* ordinary bond between two Si atoms near the boundary between SiO2 and Si0.5Ge0.5(001) epitaxially strained to Si, 1.6 Å into the Si0.5Ge0.5 from interface 1, total charge 0, reaction: Si-Si + NH3 → Si-NH2 + H-Si: r2SCAN+rVV10 (remark: one path at one site in one model; an end point may not be fully relaxed; not checked against measurements) energy of the transition state relative to the neutral site alone and NH3 in the gas 2.49 eV, energy of the final state relative to the neutral site alone and NH3 in the gas 0.79 eV